{"compound": "tetragonal Ba4ClSbTe2", "space_group": "No. 139", "system": "Br-on-Cl substitution, 1 out of 5", "method": "DFT-HSE06", "calculated maximum gap around the Fermi energy [eV]": 1.251, "calculated occupied-unoccupied gap [eV]": 1.251}